B diffusing along the Cu(111)/TiN(111) CSL interface (Ti termination), near-coincidence 4:3 cell, rotated through 30°, TiN layer under -2.4% and -2.4% in-plane strain
functional: RPBE
remark: the same calculation in r2SCAN missed its lab check; an idealized interface
activation energy including any defect formation (along [-101]): 0.63 eV
activation energy including any defect formation (along [1-21]): 0.63 eV
activation energy in the easiest direction minus the bulk's: -0.25 eV
activation energy in the easiest direction minus the bulk's, plus the segregation energy: -1.50 eV

Hf migration in bulk Ir
functional: RPBE
remark: the same calculation in r2SCAN missed its lab check
activation energy including any defect formation: 3.91 eV

Ta diffusion along the coincidence interface of Ru(0001) with Si-terminated 3C-SiC(111), near-coincidence 4:3 cell, rotated through 30°, SiC layer under 1.4% and 1.4% in-plane strain
functional: r²SCAN
remark: this method missed its lab check; an idealized interface
activation energy including any defect formation (along [2-1-10]): 4.74 eV
activation energy including any defect formation (along [01-10]): 4.74 eV
activation energy in the easiest direction minus the bulk's: -0.35 eV
activation energy in the easiest direction minus the bulk's, plus the segregation energy: -1.26 eV

self-diffusion of Au along the fcc Au Σ9[11̄0](114) STGB
functional: RPBE
remark: the same calculation in r2SCAN missed its lab check
activation energy including any defect formation (along [1-10]): 0.44 eV
activation energy including any defect formation (along [22-1]): 0.59 eV

zirconium diffusion along the Σ11 (113)[11̄0] symmetric tilt grain boundary in face-centered cubic aluminum
functional: r²SCAN
remark: this method missed its lab check
activation energy including any defect formation (along [1-10]): 1.52 eV
activation energy including any defect formation (along [33-2]): 2.00 eV
activation energy in the easiest direction minus the bulk's: -0.39 eV
activation energy in the easiest direction minus the bulk's, plus the segregation energy: -0.85 eV

diffusive transport of chlorine along the Σ5[001](310) symmetric tilt GB in tungsten (bcc)
functional: PBEsol
remark: the same calculation in r2SCAN missed its lab check
activation energy including any defect formation (along [001]): 1.14 eV
activation energy including any defect formation (along [1-30]): 1.14 eV
activation energy in the easiest direction minus the bulk's: -2.89 eV
activation energy in the easiest direction minus the bulk's, plus the segregation energy: -4.76 eV

Si diffusion along the Σ13 (510)[001] symmetric tilt grain boundary in bcc Mo
functional: RPBE
remark: the same calculation in r2SCAN missed its lab check; may depend on the cell's width
activation energy including any defect formation (along [1-50]): 3.98 eV
activation energy in the easiest direction minus the bulk's: -1.47 eV
activation energy in the easiest direction minus the bulk's, plus the segregation energy: -2.46 eV

H migration in bulk Rh
functional: r²SCAN+rVV10
remark: the same calculation in r2SCAN missed its lab check
activation energy including any defect formation: 0.41 eV